{"formula": "InSb3Te6", "sg": "Pm", "case": "two-dimensional (2D) nanosheet, 2L", "xc": "LDA", "remark": "doubtful", "electron affinity χ [eV]": 4.72}
{"formula": "Sn2S3Se", "sg": "C2/m", "case": "two-dimensional (2D) nanosheet, 1L nanosheet", "xc": "LDA", "electron affinity χ [eV]": 5.47}